When the band of the scissor of CH2 bonded to C and Zn (one mode per cell) at the reacting site before the step ZnEt* → Zn* + Et* (earlier: ZnEt2 dissociates at its bond to Et) on uncovered (111) face of iridium (simulation cell of 1.0 nm²) is calculated with r²SCAN+rVV10 (remark: not checked against measurements; noisy force constants), the IR band intensity per simulation cell (electric field along the surface normal) is 0.6 km/mol.
When the band of the antisymmetric N-H stretch of weakly hydrogen-bonded NH2 bonded to Al (4 modes per cell) at the reacting site after the step N-H* + MoO2Cl2 → N-MoO2Cl* + HCl on saturated AlN(101̄0) with one Al–NH₂ bond per topmost Al and one N–H bond per topmost N (simulation cell of 0.9 nm²) is calculated with r²SCAN+rVV10 (remark: not checked against measurements; the product may have lower forms), the IR band intensity per simulation cell (electric field along the surface normal) is 5.6 km/mol.
We ran r²SCAN+rVV10 on the band of the Si-O stretch of OH bonded to Si (mixed with the bend of OH bonded to Si; motion of the slab's own bonds; 5 modes per cell) at the reacting site before the step O-SiMe3* + AlMe3 → O-AlMe2* + SiMe4 (earlier: SiMe3(NMe2) binds at O-H and loses NMe2 as HNMe2) on α-cristobalite SiO₂(101) slab bearing 4.9 single silanols (≡Si-OH) per square nanometer of surface (simulation cell of 1.6 nm²) (remark: not checked against measurements) and found that its IR band intensity per simulation cell (electric field along the surface normal) is 430 km/mol.
When the band of the antisymmetric Ga-C stretch of CH3 bonded to Ga (one mode per cell) at the reacting site before the step O-GaMe2* + H2O → O-GaMe(OH)* + CH4 (earlier: GaMe3 binds at O-H and loses Me as CH4) on amorphous InGaZnO₄ surface model (OH coverage = 6.9 nm⁻²) (simulation cell of 1.2 nm²) is calculated with PBEsol (remark: not checked against measurements; one small patch, and a learned potential made the glass; noisy force constants), the IR band intensity per simulation cell (electric field along the surface normal) is 1.1 km/mol.
When the band of the torsion of CH3 bonded to Si (one mode per cell) at the reacting site after the step SiMe3(NMe2) → SiMe3* + NMe2* on adsorbate-free GaN(101̄0) (simulation cell of 1.0 nm²) is calculated with r²SCAN+rVV10 (remark: not checked against measurements; the product may have lower forms), the IR band intensity per simulation cell (electric field along the surface normal) is 0.0 km/mol.
We ran PBEsol on the band of the antisymmetric C-H stretch of CH3 bonded to Si (2 modes per cell) at the reacting site after the step SiH3CH3(g) → SiH2CH3* + H* (at the two atoms of one dimer (bare Ge and bare Ge)) on clean Ge(001)-2×1 (2.6 nm² cell) (remark: not checked against measurements; the product may have lower forms) and found that its IR band intensity per simulation cell (electric field along the surface normal) is 1.3 km/mol.
We ran PBEsol on the band of the umbrella of CH3 bonded to C (6 modes per cell) at the reacting site after the step Si-H* + Mo(NtBu)2(NMe2)2 → Si-Mo(NtBu)2(NMe2)* + HNMe2 on Si(100)-(2×1)-H phase with all dimers doubly occupied as H–Si–Si–H (simulation cell of 1.2 nm²) (remark: not checked against measurements; the product may have lower forms) and found that its IR band intensity per simulation cell (electric field along the surface normal) is 13 km/mol.
We ran PBEsol on the band of the rock of CH3 bonded to Ru (the lower in wavenumber of 2 such; one mode per cell) at the reacting site after the step InMe3 → InMe2* + Me* on Ru(0001)-(2×2)-O (hcp hollow, 1/4 ML) (simulation cell of 1.0 nm²) (remark: not checked against measurements; another conformer than in r2SCAN+rVV10; the product may have lower forms) and found that its IR band intensity per simulation cell (electric field along the surface normal) is 3.7 km/mol.
We ran rev-vdW-DF2 on the band of the C-H stretch of CH3 bonded to N (the lower in wavenumber of 2 such; one mode per cell) at the reacting site after the step SiMe3(NMe2) → SiMe3* + NMe2* on half a monolayer of O in threefold-hollow sites on W(110), 2×1 (simulation cell of 1.1 nm²) (remark: not checked against measurements; the product may have lower forms) and found that its IR band intensity per simulation cell (electric field along the surface normal) is 4.2 km/mol.
We ran PBEsol on the band of the antisymmetric deformation of CH3 bonded to N (2 modes per cell) at the reacting site after the step NMe2* → MeN=CH2* + H* (earlier: NMe2 is adsorbed alone) on bare Mo(110) (1.1 nm² cell) (remark: not checked against measurements; the product may have lower forms) and found that its IR band intensity per simulation cell (electric field along the surface normal) is 3.7 km/mol.
We ran PBEsol on the band of the rock of NH2 bonded to Si (the 2nd highest in wavenumber of 3 such; one mode per cell) at the reacting site before the step N-H* + N-Hf(NH2)3* → (N)2Hf(NH2)2* + NH3 (earlier: HfCl4 binds at N-H and loses Cl as HCl, then NH3 replaces the grafted group's Cl with NH2, releasing HCl (three times)) on β-Si₃N₄(0001) (NH₂: 6.0 nm⁻², NH: 6.0 nm⁻²) (simulation cell of 1.5 nm²) (remark: not checked against measurements; rough, from few k-points) and found that its infrared intensity per cell, sum of the two in-plane polarizations is 27 km/mol.
When the band of the bend of OH bonded to three Al (the lower in wavenumber of 2 such; one mode per cell) at the reacting site before the step O-H* + HfCl4 → O-HfCl3* + HCl on amorphous Al2O3 with 7.2 OH per nm² (1.1 nm² cell) is calculated with rev-vdW-DF2 (remark: not checked against measurements; one small patch, and a learned potential made the glass; other bonds also changed, which the equation doesn't show), the IR band intensity per simulation cell (electric field along the surface normal) is 16 km/mol.
When the band of the antisymmetric Si-C stretch of CH3 bonded to Si (mixed with the rock of CH3 bonded to Si; 2 modes per cell) at the reacting site after the step SiMe3(NMe2) → SiMe3* + NMe2* on uncovered (111) face of aluminum (simulation cell of 1.1 nm²) is calculated with rev-vdW-DF2 (remark: not checked against measurements; the product may have lower forms), the IR band intensity per simulation cell (electric field along the surface normal) is 0.0 km/mol.
When the band of the twist of CH2 bonded to C and Si (mixed with the rock of CH3 bonded to C; the higher in wavenumber of 2 such; one mode per cell) at the reacting site after the step O-H* + Si(nPr)Cl3 → O-Si(nPr)Cl2* + HCl on hydroxylated monoclinic HfO₂(1̄11) slab carrying 2.3 bridging and 2.3 terminal OH groups per square nanometer (simulation cell of 1.3 nm²) is calculated with rev-vdW-DF2 (remark: not checked against measurements; the product may have lower forms), the IR band intensity per simulation cell (electric field along the surface normal) is 0.0 km/mol.
We ran rev-vdW-DF2 on the band of the O-H stretch of weakly hydrogen-bonded OH bonded to Si (2 modes per cell) at the reacting site after the step O-H* + HfCl4 → O-HfCl3* + HCl on Si₀.₅Ge₀.₅(100) with each dimer bearing OH at its Si end and H at its Ge end, on alternating sides from dimer to dimer along the row (simulation cell of 1.2 nm²) (remark: not checked against measurements; one random arrangement of the alloy; the product may have lower forms) and found that its IR band intensity per simulation cell (electric field along the surface normal) is 67 km/mol.